{"formula": "Al2NP", "sg": "No. 26", "case": "at 8 GPa", "xc": "PET-OMAD-S (machine-learned potential)", "volume [Å³/atom]": 14}